* LuCuS2 (#160): DFT (r2SCAN) computed bandgap energy 1.22 eV
* ZrTi2O6 (#60): DFT (r2SCAN) theoretical density 4.95 g/cm³, E_hull (compound itself excluded from the hull) 0 meV/atom, cohesive energy Ec 7.03 eV atom⁻¹ [experimental value: density = 4.77 g/cm³ (srilankite)]
* tetragonal CoSe: DFT (r2SCAN) largest site-resolved magnetic moment 1.66 μ_B, magnetization 0.00 T, absolute spin polarisation at the Fermi level 0.0 %, FM stabilisation energy against the most favourable competing order -73 meV per magnetic atom
* Rb2AgRhI6 (Fm-3m), element: Rb: PET-MAD, harmonic (on a structure that the potential relaxed and DFT didn't) MLIP-predicted lowest ω_opt(Γ) (< 0 if imaginary) -36 cm⁻¹, ω_max(Γ) (MLIP, no LO-TO splitting) 184 cm⁻¹, lowest cell-doubling zone-boundary phonon frequency (MLIP, imaginary modes shown as negative) -36 cm⁻¹, wavenumber of the largest imaginary mode from a machine-learned force field (written as negative, 0 if absent) -36 cm⁻¹, maximum phonon frequency (machine-learning potential) 187 cm⁻¹, octahedral tilt frequency ω_tilt (MLIP, negative if imaginary) -36 cm⁻¹
* ullmannite-type PdSbS: r2SCAN, from the optical spectrum plasma frequency ωp of the free electrons 2.42 eV
* TiB (#63): phonons alone in PBEsol, at 300 K electron λ_mfp(300 K) 7.5 nm
* NaPdIn2 (#123): DFT (r2SCAN) magnetic moment 0.00 μB per atom
* TlLaGeS4 (P21): hybrid DFT (HSE06) computed smallest direct band-gap energy Eg,dir 3.22 eV, computed Eg (with SOC) 3.05 eV